DFT results

Q: What does DD-RSH-CAM give for C incorporated on the O sublattice in MgLa2GeO6 (space group No. 148) (16.7% C)?
A: The computed energy of the lowest unoccupied state relative to the highest occupied state is 2.013 eV, the total magnetization of the cell is 2 μB and the largest local magnetic moment (spin contribution) is 1.073 μB.

Q: What does HSE06 give for a neutral missing Ga atom in Ga2AlBN4 (space group No. 111) (32-atom cell) (remark: doubtful)?
A: The computed energy of the lowest unoccupied state relative to the highest occupied state is 1.045 eV.

Q: What does optB86b-vdW give for Si substituting for S in 1T-TiS2 (space group P-3m1) (1 in 18)?
A: The computed energy of the lowest unoccupied state relative to the highest occupied state is 0.000 eV.

Task: estimate the PBEsol result for Cd2Ge2PAs3 (space group No. 5).
Answer: computed energy of the lowest unoccupied state relative to the highest occupied state 0.025 eV

Task: estimate the HSE06 result for P incorporated on the Te sublattice (site 3 of 4) in Cd6SSeTe4 (space group No. 156) (1 in 12).
Answer: computed energy of the lowest unoccupied state relative to the highest occupied state 0.000 eV

Q: What does PBEsol give for Ag2HgSiSe2Te2 (space group No. 5)?
A: The computed energy of the lowest unoccupied state relative to the highest occupied state is 0.121 eV.

Q: What does HSE06 give for I substituting for S (4-fold site) in chalcostibite CuSbS2 (space group Pnma) (12.5% I)?
A: The computed energy of the lowest unoccupied state relative to the highest occupied state is 0.000 eV.

Q: What does PBEsol give for Mn incorporated on the Ta sublattice in tantalum phosphide TaP (space group No. 109) (1 in 18) (remark: doubtful: the moment doesn't fit the electron count, so bands are partly filled on this k-mesh)?
A: The computed energy of the lowest unoccupied state relative to the highest occupied state is 0.000 eV.

Q: What does PBEsol give for GeBiTe3 (space group P-1)?
A: The computed energy of the lowest unoccupied state relative to the highest occupied state is 0.000 eV.

Q: What does HSE06 give for Zn incorporated on the Ga sublattice (site 3 of 5) in In2Ga5P3Sb4 (space group No. 1) (1 in 15)?
A: The computed energy of the lowest unoccupied state relative to the highest occupied state is 0.000 eV.

Q: What does DD-r2SCANH give for Cs incorporated on the Ba sublattice (10-fold site) in Ba4OBr6 (space group No. 186) (1 in 16)?
A: The computed energy of the lowest unoccupied state relative to the highest occupied state is 3.940 eV, the total magnetization of the cell is 1 μB and the largest local magnetic moment (spin contribution) is 0.940 μB.

Task: estimate the LDA result for Cd3Hg3S2Te4 (space group No. 6).
Answer: computed energy of the lowest unoccupied state relative to the highest occupied state 0.000 eV

Q: What does HSE06 give for Br incorporated on the F sublattice (site 1 of 5) in sodium hafnium vanadium fluoride NaHf2VF11 (space group No. 12) (1 in 22)?
A: The computed energy of the lowest unoccupied state relative to the highest occupied state is 3.714 eV, the total magnetization of the cell is 6 μB and the largest local magnetic moment (spin contribution) is 2.460 μB.

Q: What does r2SCAN give for a neutral Sn-on-Se antisite defect (next to 5 Pb and 1 Sn) in lead tin selenide Pb3SnSe4 (space group No. 2) (32-atom cell)?
A: The computed energy of the lowest unoccupied state relative to the highest occupied state is 0.000 eV.

Task: estimate the GFN1-xTB (tight binding) result for SnPt4S3Se7 (space group No. 156).
Answer: computed energy of the lowest unoccupied state relative to the highest occupied state 0.000 eV

Task: estimate the PBEsol result for Ba incorporated on the Mg sublattice (12-fold site) in magnesium boride MgB7 (space group No. 74) (1 in 4).
Answer: computed energy of the lowest unoccupied state relative to the highest occupied state 0.000 eV